Q: What does HISS give for palladium incorporated on the nickel sublattice (Pd(Ni)) in monoclinic NiWO₄ (with 12.5% palladium) (remark: not the ground state)?
A: The calculated largest spacing between adjacent energy levels near the Fermi level is 4.000 eV, the calculated occupied-unoccupied gap is 4.000 eV, the total spin magnetic moment of the cell is 12 μB and the largest atomic spin magnetic moment is 1.787 μB.
As measured, undoped NiWO4 (wolframite, P2/c) has a band gap of 2.97 eV.

Task: estimate the r2SCAN meta-GGA result for a neutral palladium vacancy (V(Pd)) in SrPdIn (P6̄m2) (36-atom cell, μ_i = μ_i(pure element)) (remark: doubtful).
Answer: E_f 1.35 eV

Q: What does DFT (PBEsol) give for rhodium incorporated on the cobalt sublattice (Rh(Co)) in Zr₄CoP (P4/mcc) (1-in-4 replacement)?
A: The substitution energy E_sub is -0.84 eV.

Task: estimate the HSE06 hybrid DFT result for TiIrO₄ (I4₁md).
Answer: formation energy from the elements -1.91 eV/atom

Q: What does r2SCAN meta-GGA give for the (100) surface of LaCu₂GaGe (P4/nmm) (slab thickness = 4.2 Å)?
A: The specific surface energy is 1.34 J m⁻².

Task: estimate the DFT (PBEsol) result for Ag2HgBr4 (I-42m).
Answer: elastic stiffness coefficient c13 10.04 GPa, elastic stiffness coefficient c33 14.72 GPa, elastic stiffness coefficient c44 6.57 GPa, Poisson's ratio (Voigt–Reuss–Hill average) 0.345, aggregate compressional wave velocity V_P 1.650 km s⁻¹ and transverse acoustic velocity v_T in polycrystalline form 0.803 km s⁻¹

Task: estimate the DFT (PBEsol) result for the (100) surface of KCaAs (P4/nmm) (slab thickness = 10.1 Å).
Answer: electron affinity 2.24 eV

Task: estimate the r2SCAN meta-GGA result for the (010) surface of Pd₄Ni₂Ge₂Si (Amm2) (slab thickness = 10.9 Å).
Answer: WF 4.63 eV